DFT results

We ran r2SCAN on sodium beryllate (Na2BeO2) (space group Ibam, No. 72) (species: H2O Na) and found that its energy liberated on incorporation of H2O is 1.73 eV per molecule, its H2O mass uptake (step 1) is 20.7 %, its energy given off on taking up solid Na is 0 eV per Na atom and its relative mass increase Δm/m_0 for the first Na uptake step is 0.0 %.
When Tc7Nb11O52 (space group P3, No. 143) (species: H2O) is calculated with r2SCAN, the energy liberated on incorporation of H2O is 0.79 eV per molecule and the H2O mass uptake (step 1) is 2.5 %.